First-principles data

Within LAK + Landauer transport, the Σ51 (117)[1-10] symmetric tilt grain boundary in CsCl-type NiAl (remark: the same calculation in r2SCAN missed its lab check on pure metals' clean boundaries) is found to have a specific resistance of 0.524 fΩ m², a mean electron reflection probability of 34.0 % and a Landauer conductance per area of 0.6489 ×10¹⁵ S/m².
Within r2SCAN+rVV10//rev-vdW-DF2, cyclo[C(C(C)(CH2))CHCHC(CH2)CHCH](ads) → cyclo[C(C(C)(CH))CHCHC(CH2)CHCH](ads) + H(ads) on Ru(0001) (remark: not checked against measurements) is found to have a reaction energy (each species adsorbed separately) of 0.05 eV.
Within scalar-relativistic CCSD(T), an isolated pair of neutral Na and K atoms (lowest electronic state found, relative to the separate atoms) (remark: not checked against measurements) is found to have an interaction energy (1.5 Å apart) of 9.942 eV, an interaction energy (1.6 Å apart) of 6.860 eV, an interaction energy (1.8 Å apart) of 3.355 eV, an interaction energy (2 Å apart) of 1.682 eV, an interaction energy (2.2 Å apart) of 0.795 eV and an interaction energy (2.4 Å apart) of 0.257 eV.
Within ωB97M-V//r2SCAN+rVV10, the reaction O-Hf(NEtMe)3* + H2O2 → O-Hf(NEtMe)2(OOH)* + HNEtMe (co-reactant's ligand exchange; following O-H* + Hf(NEtMe)4 → O-Hf(NEtMe)3* + HNEtMe; the grafted Hf is bonded to one O and one OH of the surface) on α-cristobalite SiO2(101) with 4.9 single Si-OH groups per nm² (cell cross-section 1.63 nm² parallel to the surface) (remark: r2SCAN+rVV10 missed its lab check on barriers; a barrierless path may exist) is found to have an activation barrier (from the adsorbed state) of 0.26 eV, a transition-state energy (relative to the separated reactants) of -0.46 eV, a reverse barrier (from the adsorbed products) of 0.84 eV and an overall barrier (largest rise from any state to a later one, desorption included) of 0.80 eV.
A sulfur atom occupying an arsenic lattice site in ordered In0.75Al0.25As in P-43m, cubic (atomically ordered alloy, each species in equilibrium with its pure elemental phase) was studied in rev-vdW-DF2 with HSE06 band edges (remark: not checked against measurements), where its formation energy with Fermi level in mid gap equals -0.85 eV and its most stable charge with Fermi level in mid gap equals 1 e.
Within LAK with a full core hole on r2SCAN geometries, an O atom (neighbours In at 2.09 Å (which has 5 O), In at 2.11 Å (6 O), In at 2.14 Å (6 O)) in non-crystalline In–Ga–Zn oxide with [In]:[Ga]:[Zn] = 3:1:1 (no defects, quench #4, broadening = 1 eV, energy calibrated to expt. ZnO peak) (remark: not checked against measurements; a learned potential made the glass) is found to have a peak cross-section of the O K-edge absorption (1st of 2 peaks) of 0.93 Mb and a peak cross-section of the O K-edge absorption (2nd of 2 peaks) of 0.91 Mb.
A chromium interstitial defect in B-tantalum pentoxide in C2/c, monoclinic was studied in HSE06 (remark: a lower state may be missing; less sure for a partly filled d or f shell; the host's gap is unsure; this method missed its lab check), where its transition level above valence band (+2/0) equals 4.33 eV and its transition level below conduction band (+2/0) equals 0.43 eV.
the RhH(PF3)4/CH3CH2OH thermal ALD process for Rh on Rh(111) (doses: 10 Pa for 2 s then 100 Pa for 10 s, with 5 s purges) was studied in a mean-field microkinetic model on r2SCAN+rVV10//rev-vdW-DF2 (worse than guessing on published processes) (remark: this model missed its lab check; the slab's lower magnetic state isn't used; unlimited, CVD-like growth from an endless supply of gas, with solid C favoured; not yet steady), where its net Rh growth per cycle (100 °C) equals 0.55 atoms/nm².